DFT results

With DFT-PBEsol, we obtain for NbSe3 (P21/m) a Drude plasma energy of 1.7 eV, a v_F,rms of 0.37 ×10⁶ m/s, a spin-summed density of states at the Fermi energy of 0.18 per eV per atom, an electron–phonon mass-enhancement parameter λ of 0.46, a λ_tr of 0.74 and a phonon energy at which the cumulative transport electron-phonon coupling reaches half its total of 11 meV. In the lab, it shows a plasma energy of 1.15 eV (along chain direction).